| compound | system | theory | remark | lower limit of log10 of the uptake-rate selectivity for H-terminated SiGe over SiO$_{2}$ at 400 °C | lower limit of log10 of the uptake-rate selectivity for H-terminated SiGe over SiO$_{2}$ at 500 °C | lower limit of log10 of the uptake-rate selectivity for H-terminated SiGe over SiO$_{2}$ at 600 °C | upper limit of log10(uptake rate on H-terminated SiGe / uptake rate on SiO$_{2}$) at 400 °C | upper limit of log10(uptake rate on H-terminated SiGe / uptake rate on SiO$_{2}$) at 500 °C | upper limit of log10(uptake rate on H-terminated SiGe / uptake rate on SiO$_{2}$) at 600 °C |
|---|---|---|---|---|---|---|---|---|---|
| Si0.5Ge0.5(100)-(2×1), with one H on each dimer atom versus amorphous SiO2 with 4.1 OH per nm² | initial uptake of PH3 with no inhibitor, precursor at 10 Pa | transition-state theory on HSE06-D3(BJ)//r2SCAN+rVV10 (no better than guessing on published processes) | r2SCAN+rVV10 missed its lab check on sticking probabilities; first steps on ideal surfaces, not a film's selectivity; one patch of a glass that a learned potential made; the limits are for a further step that takes 1 s or no time; the slab has a lower form; this approach missed its lab check on selectivity | 3.4 | 1.4 | 0.0 | 7.4 | 8.1 | 7.3 |